Simulation summary

* monoclinic As1 Eu1 Rb1 S3 (P21/c): TASK largest spin moment on one atom 6.583 μB
* monoclinic Au1 K1 S3 (C2/c): PBEsol formation energy -0.45 eV per atom
* cubic ordered Ta0.25Nb0.75B (Pm-3m): PBEsol density of states within about 0.4 eV of the Fermi level 0.216 states/eV per atom, shear modulus (Hill average) 167.3 GPa, Young's modulus (Hill average) 411.8 GPa, energy of mixing from TaB and NbB in the Fm-3m structure -1.279 meV/atom, Poisson's ratio (Hill average) 0.230, longitudinal speed of sound in a polycrystal 7.393 km/s
* orthorhombic Ni5 Pt6 Zn1 (Immm): PBEsol lowest optical phonon at the zone centre (negative if imaginary) 80.75 cm⁻¹
* rhombohedral Ni2 Ru5 (R-3m): HSE06 (remark: doubtful: it includes the strain energy of another functional's geometry) formation energy 0.25 eV per atom
* C14 Be2W (P63/mmc), Zr substituting for W, 1 in 12: TM (remark: doubtful: it includes the strain energy of another functional's geometry) substitution energy 1.38 eV
* Ti8Si (I4/mmm), (100) surface, 8.6 Å film: HSE06 theoretical band gap 0.00 eV
* orthorhombic Ir2 Pt1 (Cmcm), Ni on the Pt site (Ni_Pt), 1 in 12: HSE06 substitution energy 0.11 eV